When orthorhombic Tl2ICl (space group #38) is calculated with rVV10 (remark: doubtful), the mean electron effective mass is 0.42 electron masses. We ran AM05 on tetragonal BaSiCl5F (space group #107) and found that its mean electron effective mass is 0.79 electron masses.